DFT results

According to r2SCAN+rVV10, a C atom (in C12H28HfO4; bonded to H, O and 2 C; one of 4 alike) of reacted Hf(OiPr)4 (split into C9H21HfO3 (on O) and C3H7O (on Si)) on a-SiO₂ with CH₃ bonded to surface Si at 4.1 groups/nm² (coverage 0.34 per nm²) (remark: one small patch, and a learned potential made the glass; other products may be lower) has an interatomic distance between bonded C and H atoms of 1.10 Å, an interatomic distance between bonded C and O atoms of 1.42 Å, a carbon–carbon bond length of 1.52 Å and a height relative to the topmost heavy atom of the surface before adsorption of 1.8 Å.